{"formula": "Ru(0001) with a (2×2) O adlayer at quarter-monolayer coverage in hcp hollows", "case": "band of the symmetric Ru-O stretch of O bonded to Hf and two Ru (one mode per cell) at the reacting site after the step HfCl4 → HfCl3* + Cl*, 1.0 nm² cell", "xc": "rev-vdW-DF2", "remark": "the product may have lower forms", "⟨d⟩ of the stretching bonds [Å]": 2.207}
{"formula": "AlAs (F-43m) with Se on 6.25% of the As sites (1.4×10²¹ cm⁻³)", "case": "periodic array of neutral dopants, at the undoped r2SCAN lattice, no spin-orbit coupling", "xc": "LAK on r2SCAN geometries", "remark": "the same calculation in HSE06 missed its lab check", "optical effective mass of the undoped host in the rigid-band approximation at the same electron concentration [m_0]": 0.461, "bare plasma energy for the same number of electrons in the rigid bands of the undoped host [eV]": 2.02}
{"formula": "α-Al2O3", "sg": "R-3c, No. 167", "case": "C_O-Ge_Al, charge 0, spin 1/2, about C1 symmetry, nucleus: Al with 5 O at 1.86 to 2.05 Å and 1 C at 2.03 Å, 2.03 Å from the atom with the most spin", "xc": "hybrid DFT (HSE06)", "²⁷Al C_Q [MHz]": -6.48, "asymmetry of the EFG tensor": 0.27, "net spin within the atom's Voronoi cell [electrons]": 0.041, "site-projected net spin of s character (PAW sphere) [electrons]": 0.008, "local p-channel spin population (PAW-sphere projection) [electrons]": 0.015, "N_d↑ − N_d↓ in the atom's PAW sphere [electrons]": 0.008}
{"formula": "ligand redistribution SiH(OCH3)3(g) + AlH3(g) → SiH2(OCH3)2(g) + AlH2(CH3O)(g)", "xc": "ωB97M-V//ωB97X-D3(BJ)", "remark": "not checked against measurements", "heat of reaction ΔH at 298 K [kJ mol⁻¹]": -17.0, "Gibbs free energy of reaction at 100 °C and 1 bar [kJ mol⁻¹]": -24.4, "Gibbs free energy of reaction at 200 °C and 1 bar [kJ mol⁻¹]": -27.0, "Gibbs free energy of reaction at 300 °C and 1 bar [kJ mol⁻¹]": -29.7, "Gibbs free energy of reaction at 400 °C and 1 bar [kJ mol⁻¹]": -32.5}
{"formula": "the aqueous equilibrium [ReO3(OH)(H2O)] + C2H5NO2 ⇌ [ReO3(C2H4NO2)(H2O)] + H2O", "case": "ligand, in any protonation state: glycinate", "xc": "ωB97M-V/SMD//B3LYP-D4 with 12 explicit outer waters plus a DLPNO-CCSD(T) correction found without them", "remark": "not checked against measurements, and ωB97M-V/SMD's mean absolute error on binding constants is 2.5 log units; a species may have a lower form", "log10(K_eq) at T = 25 °C": 4.4}
{"formula": "hydroxylated monoclinic ZrO2(001), with 7.5 bridging OH per nm²", "case": "etch step *Zr + *OH + HI(g) → *Zr-I + H2O(g) (HI turning OH into H2O), 1.07 nm² cell", "xc": "r2SCAN+rVV10", "remark": "not checked against measurements", "adsorption energy ΔE_ads of the unreacted species (more negative = more strongly bound) [eV]": -0.46, "ΔE_rxn with reactants and products at infinite separation [eV]": 0.21, "reaction energy from separated reactants to adsorbed products [eV]": -1.03, "E_des of the gaseous product [eV]": 1.24}
{"formula": "rutile-phase GeO2 (space group P42/mnm) with 4.17% of the Ge atoms replaced by Nb (1.5×10²¹ cm⁻³)", "case": "periodic array of neutral dopants, at the undoped r2SCAN lattice, no spin-orbit coupling", "xc": "TASK on r2SCAN geometries", "remark": "not checked against measurements", "VBM shift upon doping, with host-core alignment [eV]": -0.025, "spectral weight retained by the valence band edge [%]": 99, "Nb character of the VBM [%]": 0.1, "VBM spin splitting (minority − majority) [eV]": -0.005, "doping-induced conduction band edge shift (aligned at the host cores) [eV]": 0.202, "unfolded weight at the conduction band edge E_c [%]": 93}
{"formula": "C-type Y2O3", "case": "point defect Si_Y, charge 0, spin 1/2, on the Y site with 6 O at a mean 2.28 Å, about C1 symmetry, nucleus: O with 1 Si at 1.66 Å and 3 Y at 2.52 to 2.75 Å, 2.65 Å from the atom with the most spin", "xc": "PBEsol on HSE06 geometries", "remark": "this charge is never the stable one", "¹⁷O A_iso [MHz]": -35.9, "¹⁷O dipolar hyperfine coupling T (A∥ = a_iso + 2T) [MHz]": -1.31, "¹⁷O NQCC [MHz]": -3.84, "net spin within the atom's Voronoi cell [electrons]": 0.046}
{"formula": "Ti2AlN", "sg": "P6_3/mmc, No. 194", "case": "point defect C_i, most stable site, C takes a site of N and pushes that atom out, C next to 6 Ti, host N displaced off the lattice sites, C taken from diamond", "xc": "DFT (r2SCAN)", "remark": "not checked against measurements; the lowest interstitial has a host atom off its site, which may take a high barrier to reach; in the undisturbed crystal it would dissolve less, bind to vacancies more strongly and perhaps move faster", "energy of solution ΔE_sol (ZPE not included) [eV]": 0.35}
{"formula": "the second intermediate in the aqueous cleavage of the Si-B bond of SiF3-BH3⁻ (a cluster model of boron-doped silicon) by water", "case": "3 further explicit waters, in pure water, associative path; at this point: adduct", "xc": "B3LYP-D4/C-PCM", "Si–B distance to the leaving group [Å]": 2.190, "Si–O bond distance (new bond) [Å]": 1.667, "angle between the newly formed bond and the leaving-group bond [deg]": 128}
{"formula": "cubic zinc-blende ZnO with La substituted on 4.17% of the cation sites and 2.08% of the cation sites left vacant for charge compensation", "case": "stress-free, one quasi-random Zn45La2O48 cell", "xc": "DFT (r2SCAN)", "remark": "not checked against measurements", "energy difference from the wurtzite phase, E − E_wurtzite [meV per formula unit]": 16.1}
{"formula": "LiF(100)", "case": "ligand transfer F* + TaCl5 → Cl* + TaFCl4, which hands Cl to a top Li atom (originally bonded to 5 F), 1.18 nm² cell", "xc": "HSE06-D3(BJ)//r2SCAN+rVV10", "remark": "r2SCAN+rVV10 missed its lab check on barriers; a higher saddle may lie on the way; a lower path may exist; the saddle may be that of another motion", "intrinsic barrier from the adsorbed state [eV]": 0.86, "saddle-point energy relative to the separated reactants [eV]": -0.89, "barrier for the reverse step, starting from the adsorbed products [eV]": 0.69, "overall barrier including desorption (largest rise from any state to a later one) [eV]": 1.65}
{"formula": "gas-phase abstraction Pt(CH3)2(cod) + O → Pt(cyclo[CH2CH2CHCHCH2CHCHCH])(CH3)2 + OH", "case": "cod: 1,5-cyclooctadiene", "xc": "ωB97X-D3(BJ)", "molar reaction entropy Δ_rS at T = 298 K and p = 1 bar [J/(mol K)]": 38.5, "change in zero-point energy on reaction [kJ mol⁻¹]": -15.1}
{"formula": "SiH2Cl2(a) → SiHCl2(a) + H(a) on Si-terminated NbSi2(10-12) predosed to a coverage of 16.3 F atoms/nm²", "case": "1.53 nm² cell", "xc": "rev-vdW-DF2", "remark": "this method missed its lab check on clean surfaces' barriers; the layer has a lower arrangement that the search missed; the surface itself rearranges; counts from the reactant's rearranged layer; may include a further rebuilding of the surface; no saddle, and the path may rise further", "highest energy on the proposed pathway, relative to the vapor-phase reactant [eV]": 0.99}
{"formula": "zircon-type ZrSiO4", "case": "point defect Pt_i", "xc": "r2SCAN with HSE06 band edges", "remark": "a lower state may be missing; spin-orbit coupling matters here, and is left out; less sure for a partly filled d or f shell; a charge may not be stable; the carriers may be the host's own; the host's gap may be too narrow", "(2-/3-) charge transition level above the VBM [eV]": 6.25, "(2-/3-) charge transition level below the CBM [eV]": 0.20, "(3-/4-) charge transition level above the VBM [eV]": 6.34, "(3-/4-) charge transition level below the CBM [eV]": 0.10}
{"formula": "the reaction SiH2CH3* → CH3* + SiH2* on Ni/Si-terminated NiSi(010) (axes b < a < c)", "xc": "r2SCAN+rVV10//rev-vdW-DF2", "remark": "the same calculation in rev-vdW-DF2 missed its lab check; a bond is so stretched that an adsorbate may be little more than its pieces", "forward barrier E_a,fwd, referenced to the adsorbed reactant [eV]": 0.84}
{"formula": "AlN", "case": "Mg_Al-Mg_Al, charge -1, spin 1/2, about Cs symmetry, nucleus: N with 4 Al at 1.88 to 1.90 Å, 2.94 Å from the atom with the most spin, mean of 2 alike", "xc": "r2SCAN on HSE06 geometries", "¹⁴N quadrupole coupling constant e²qQ/h [MHz]": 0.14, "net spin within the atom's Voronoi cell [electrons]": 0.029}
{"formula": "a-SiC:H with 42 at.% H (modeled as Si40C44H60)", "case": "reaction Si-H + H2S → Si-SH + H2 of one molecule with one Si-H bond, at one 1.48 Å bond picked as typical, with the attacked Si bonded to 1 H, 1 C and 2 Si, and the leaving H to 1 Si, before the molecule comes", "xc": "r2SCAN+rVV10", "remark": "the glass is a bond-switching model", "atoms-in-molecules (AIM) charge on the Si undergoing attack [e]": 1.09, "q_Bader(leaving H) [e]": -0.66}
{"formula": "the aqueous cleavage of the Si-H bond of SiH(GeH3)2-H (a cluster model of SiGe) by NH2O⁻", "case": "3 further explicit waters, etchant at 1 mol/L, associative path", "xc": "ωB97M-V/SMD//B3LYP-D4", "remark": "this method missed its lab check", "effective activation Gibbs energy at 25 °C (maximum rise above the lowest preceding minimum, reactants included) [kJ mol⁻¹]": 75.0, "log10 of the Eyring rate constant per bond (s⁻¹) at 25 °C and 1 M etchant": -0.3, "Eyring log(k_2/M⁻¹ s⁻¹) per bond at 25 °C and infinite dilution": -0.3}
{"formula": "charge-compensated Al-doped tetragonal ZrO2 (P42/nmc) with Al on 12.5% of cation sites and vacancies on 3.12% of O sites", "case": "clamped to the polar phase's (001) plane at +2% biaxial strain, in its own lowest orientation, one quasi-random Zr28Al4O62 cell", "xc": "DFT (LDA)", "remark": "not checked against measurements; the tetragonal cell is distorted, and is tetragonal only on average", "short lattice constant of the pseudocubic cell [Å]": 4.958, "intermediate pseudocubic lattice parameter [Å]": 5.084, "long-axis lattice parameter of the pseudocubic cell [Å]": 5.273}
{"formula": "scission of surface-bound SiH3CH3 into surface-bound CH3 and SiH3 on the Co/Si termination of CoSi2(110)", "xc": "RPBE//rev-vdW-DF2", "remark": "not checked against measurements", "ΔE of reaction with adsorbates at infinite separation [eV]": -0.51}
{"formula": "gas-phase reaction Hf(nPr)(OMe)3 → Hf(OMe)3 + nPr", "xc": "PBE0-D3(BJ)", "remark": "not checked against measurements", "ΔS of reaction at T = 298 K and p = 1 bar [J/(mol K)]": 195}
{"formula": "bare Ni(111)", "case": "ordered monolayer of the carboxylic acid C9H18O2 (R-COOH → RCOO* + ½ H2, R = octyl), 5.5 molecules per nm², 2 per cell", "xc": "BEEF-vdW on rev-vdW-DF2 geometries", "remark": "this kind of calculation missed its lab check; such changes were mostly too negative", "work-function modification Δϕ due to the coating [eV]": -1.34}
{"formula": "amorphous In-Ga-O with In:Ga = 1:2", "case": "O atom (neighbours Ga at 1.93 Å (which has 5 O), Ga at 2.04 Å (5 O), In at 2.28 Å (6 O), In at 2.32 Å (6 O)), defect-free, quenched sample 4, 1 eV broadening, energy scale calibrated to ZnO's measured peak", "xc": "LAK with a full core hole on r2SCAN geometries", "remark": "such values missed their lab check; a learned potential made the glass", "O K-edge onset energy (σ = 0.25 Mb) [eV]": 532.31, "normalized first moment of the O K-edge XAS spectrum over 528–548 eV [eV]": 538.32, "energy of the 1st of 3 peaks in the oxygen K-edge X-ray absorption spectrum [eV]": 534.0, "position of the 2nd of 3 oxygen K-edge absorption peaks [eV]": 538.2, "O K-edge absorption peak energy (3rd of 3 peaks) [eV]": 545.8}